Q: What does PET-OMat-S (machine-learned potential) give for the (0 1 0) Mg2Pd3Zn4 surface (C2/m, No. 12) (film 3.9 angstroms in thickness)?
A: The specific surface energy is 0.94 J/m^2.